a-InGaZnO (In:Ga:Zn = 2:3:1), Zn atom (bonded to 4 O at 1.92 to 2.22 Å), pristine structure from quench run 2 by HSE06 on r2SCAN geometries (remark: such values missed their lab check; a learned potential made the glass) => quadrupole coupling C_Q of ⁶⁷Zn 33.4 MHz